Computed values

1. the reaction Mo(NH3)P(PF3)2* → Mo(NH3)(PF3)2* + P* on Mo/N-terminated β-Mo2N(001): RPBE//rev-vdW-DF2 (remark: this method puts whole depositions too far uphill) reaction energy relative to isolated adsorbed species, without coadsorbate interactions 0.47 eV
2. alpha-Al2O3 (R-3c), Y-Zn pair (Y(Al)–Zn(Al)), charge +2, spin 3/2, about C1 symmetry, nucleus: O with 2 Al at 1.89 to 1.90 Å, 1 Zn at 2.05 Å and 1 Y at 2.12 Å, 2.61 Å from the atom with the most spin: HSE06 (remark: the ground state is unsure) principal component of A(¹⁷O) with the smallest absolute value -5.84 MHz, ¹⁷O principal hyperfine coupling constant (middle by magnitude) -8.74 MHz, largest-magnitude principal value of the ¹⁷O hyperfine tensor -40.4 MHz, core spin-polarisation contribution to A_iso(¹⁷O) 10.3 MHz
3. SiO2(101) (α-cristobalite, 4.9 single silanols/nm²), band of the antisymmetric Si-C stretch of CH3 bonded to Si (mixed with the rock of CH3 bonded to Si; one mode per cell) at the reacting site before the step O-SiMe3* + MgCp2 → O-Mg(C5H5)* + Si(C5H5)Me3 (earlier: SiMe3(NMe2) binds at O-H and loses NMe2 as HNMe2), 1.6 nm² surface cell: PBEsol (remark: not checked against measurements; less sure, as it couples to atoms that were held) infrared intensity I⊥ (per cell, field perpendicular to the surface plane) 0.3 km/mol
4. Ge, Sb-vacancy pair (Sb(Ge)–V(Ge)), at the measured lattice, charge 0, spin 1/2, about Cs symmetry, nucleus: Ge with 3 Ge at 2.47 Å, with the most spin: DD-PBE0 on HSE06 geometries Voronoi spin population of the atom 0.356 electrons
5. gaseous PBr, name: phosphorus monobromide: G0W0@ωB97X-D3(BJ)//ωB97X-D3(BJ) (remark: not checked against measurements) negative of the energy of occupied level 1 relative to vacuum, counted from the highest, degenerate levels grouped 9.3 eV, negative of the energy of occupied level 2 relative to vacuum, counted from the highest, degenerate levels grouped 11.6 eV, negative of the energy of occupied level 3 relative to vacuum, counted from the highest, degenerate levels grouped 12.1 eV, negative of the energy of occupied level 4 relative to vacuum, counted from the highest, degenerate levels grouped 12.5 eV, negative of the energy of occupied level 5 relative to vacuum, counted from the highest, degenerate levels grouped 12.9 eV, negative of the energy of occupied level 6 relative to vacuum, counted from the highest, degenerate levels grouped 17.4 eV
6. alpha-quartz GeO2 (P3121), Y-vacancy pair (Y(Ge)–V(O)), charge 0, spin 1/2, about C1 symmetry, nucleus: O with 2 Ge at 1.76 to 1.78 Å, 2.57 Å from the atom with the most spin: PBEsol on HSE06 geometries (remark: this charge is never the stable one) ¹⁷O Fermi contact term -99.7 MHz, ¹⁷O anisotropic HFCC A_aniso (A∥ = A_iso + 2A_aniso) -10.2 MHz, eQV_zz/h at the ¹⁷O nucleus -6.55 MHz, Voronoi spin population of the atom 0.088 electrons
7. TiTaN2 (I41/amd), vacancy-assisted Be migration, ordered-alloy cell, substitutional defect at N as a complex with a N monovacancy: r2SCAN Bader charge on Be at the saddle point 0.20 e, magnetic moment of Be at the transition state 0 Bohr magnetons, V_rel (saddle point) 7.5 Å3, minimum Be-Ti distance at the transition state 2.15 Å, minimum Be-Ta distance at the transition state 2.17 Å
8. bixbyite In2O3 (Ia-3), Mg-Zr pair (Mg(In)–Zr(In)), ground-state structure at each charge state q: DD-r²SCAN (remark: the supercell may bias an open shell's anisotropy; not checked against measurements) min. slope of formation energy vs. (001) biaxial tensile strain across orientational variants of the defect, q = +1, EF = VBM 11 meV/%, largest (most positive) strain derivative of the formation energy among defect orientations, (001) biaxial tension, charge state +1, Fermi level at the valence band maximum 75 meV/%, strain derivative of the defect formation energy for uniaxial stress along [110] (tensile strain positive), charge state +1, EF at the VBM, minimum over defect orientations -4 meV/%, maximum strain derivative of the defect formation energy over orientations, uniaxial tension along [110], charge state +1, Fermi level at the VBM 28 meV/%
9. bare MgO(100), reaction MgCl2* + en(g) → MgCl2(en)* (en = ethylenediamine) at a top Mg atom (originally bonded to 5 O), 1.41 nm² cell: r²SCAN+rVV10 (remark: not checked against measurements; a state may be metastable) energy of reaction for ligand uptake -1.59 eV
10. GaAs, Si-vacancy pair (Si(Ga)–V(As)), charge +1, spin 1/2, about Cs symmetry, nucleus: As with 4 Ga at 2.44 to 2.50 Å, 6.13 Å from the atom with the most spin, mean of 2 alike: HSE06 (remark: this charge is never the stable one; the isotropic part lacks core polarization; in a test radical the isotropic part was over 25% off the all-electron value) ⁷⁵As isotropic hfcc 66.7 MHz, axial component T of the As-75 hyperfine tensor (A∥ = a_iso + 2T) 10.9 MHz
11. AlN, C-vacancy pair (C(N)–V(Al)), total spin moment of 1 μB in the +3 charge state and 0 μB in the +2 charge state: r2SCAN (remark: it has rearranged away from the named sites; the same atoms are lower as another defect; an unsure charge correction) ΔQ (+3/+2) 2.03 amu^½ Å, maximum displacement of any atom between the q = +3 and q = +2 geometries 0.28 Å
12. tellurium-doped P6₃mc InN with 1.39% substitution on the nitrogen sublattice (4.5×10²⁰ dopant atoms/cm³), periodically doped with neutral impurities, r2SCAN cell parameters from before doping, excluding SOC: TASK on r²SCAN geometries (remark: the same calculation in HSE06 missed its lab check) Fermi energy EF above the valence-band maximum (VBM) 1.746 eV, energy upshift ΔE of the fundamental absorption edge 1.267 eV, electron optical effective mass 0.309 mₑ, unscreened plasma frequency 1.41 eV